{"compound": "a-SiO2 slab with 4.1 surface OH per nm²", "system": "reaction O-H* + Hf(OtBu)4 → O-Hf(OtBu)3* + tBuOH (Hf(OtBu)4 = tetrakis(tert-butoxo)hafnium) at a full inhibitor layer of acetic acid (bound by AcOH + OH* → C2H3O2* + H2O; 3.4 per nm²), less one molecule per cell,, 1.45 nm² cell, gas at 10 Pa", "method": "transition-state theory on optB88-vdW//r²SCAN+rVV10", "remark": "not checked against measurements; one patch of a glass that a learned potential made; the separated products may be too high; the slab has a lower form; with estimated vibrations", "log10 of the rate coefficient for desorption of the gaseous product in s⁻¹ at 250 °C": 12.7}
{"compound": "amorphous HfO2 with 6.7 OH per nm²", "system": "reaction [C3H7O]* + HfCl4 → Cl* + [C3H7O]HfCl3 at a full inhibitor layer of isopropanol (bound by iPrOH + OH* → C3H7O* + H2O; 5.0 per nm²), 1.19 nm² cell, gas at 10 Pa", "method": "transition-state theory on ωB97M-V//r²SCAN+rVV10", "remark": "not checked against measurements; one patch of a glass that a learned potential made; other bonds change too; with estimated vibrations", "log10 of the rate coefficient for desorption of the gaseous product in s⁻¹ at 250 °C": 12.3}
{"compound": "clean Ru(0001) surface", "system": "reaction [C5H6O2]H* + Hf(OtBu)4 → [C5H6O2]Hf(OtBu)3* + tBuOH (Hf(OtBu)4 = tetrakis(tert-butoxo)hafnium) at a full inhibitor layer of acetylacetone (enol) (bound by Hacac → C5H7O2* + ½ H2; 2.5 per nm²), 1.57 nm² cell, gas at 10 Pa", "method": "transition-state theory on rev-vdW-DF2//r²SCAN+rVV10", "remark": "not checked against measurements; with estimated vibrations", "log10 of the rate coefficient for desorption of the gaseous product in s⁻¹ at 250 °C": 9.2, "base-10 logarithm of the reactive sticking coefficient, 250 °C": -9.2}
{"compound": "amorphous Si3N4 with 4.3 F and 4.3 NH per nm²", "system": "reaction Ru(PhEt)(Et-chd) → Ru(PhEt)* + Et-chd (Ru(PhEt)(Et-chd) = (1-ethyl-1,4-cyclohexadiene)(ethylbenzene)ruthenium), 1.16 nm² cell, gas at 10 Pa", "method": "transition-state theory on ωB97M-V//r²SCAN+rVV10", "remark": "not checked against measurements; its edge-sharing tetrahedra may be unusually reactive; one patch of a glass that a learned potential made; the slab has a lower form", "log10 of the rate coefficient for desorption of the gaseous product in s⁻¹ at 250 °C": 12.6}